First-principles data

InGaZnO$_{4}$ in the amorphous state, O atom (bonded to 2 In and 1 Ga; 3.47 Å from the defect) at an O vacancy (charge +2; the missing O was bonded to 3 In; nearest metals In at 2.1 Å, In at 2.2 Å, In at 2.4 Å, Ga at 3.2 Å and In at 3.3 Å) by HSE06 on r2SCAN geometries (remark: such values missed their lab check; a learned potential made the glass) -> electric quadrupole coupling constant C_Q of the O-17 nucleus 4.68 MHz
Ta(CH$_{2}$)(CH$_{3}$)$_{2}$Cl$_{2}$–H bond-breaking step Ta(CH$_{3}$)$_{3}$Cl$_{2}$* → Ta(CH$_{2}$)(CH$_{3}$)$_{2}$Cl$_{2}$* + H* on Al-terminated Al$_{3}$Ta(110) with 3.6 CH$_{3}$CH(CH$_{2}$)CH$_{3}$ nm⁻² preadsorbed, periodic surface cell of 1.4 square nanometres by r2SCAN+rVV10//rev-vdW-DF2 (remark: the same calculation in rev-vdW-DF2 missed its lab check on clean surfaces' barriers; the layer rearranges into a higher form than its reference, and a lower one may exist; it binds differently on the clean surface) -> transition-state destabilization relative to the clean surface, both energies referenced to the gas (positive = less stable) 0.94 eV
4H-SiC(0001), with one OH on each top Si atom, gain peak (mostly the O-H stretch of weakly hydrogen-bonded OH bonded to Mo and Si; the lower in wavenumber of 2 such) in the infrared difference spectrum (after less before, reacting groups only, field normal to the surface, 20 cm-1 line width) of the step O-H* + MoO2Cl2 → O-MoO2Cl* + HCl, 1.0 nm² cell by r2SCAN+rVV10 (remark: not checked against measurements; an idealized termination; the product may have lower forms) -> IR intensity increase ΔI per cell, as one line of the same peak height 12 km/mol
GeH$_{4}$ + bare rutile TiO$_{2}$(110) system, coverage 0.87 per nm², reacted: split into GeH3 (on O) and H (on O), 1 Ge-H bond opened by HSE06-D3//r2SCAN+rVV10 (remark: not checked against measurements; electrons probably enter the slab's conduction band, so it's sensitive to the cell and method; depends on the slab's thickness; other products may be lower) -> reactive chemisorption energy, gas-phase reference (negative = exothermic) -0.43 eV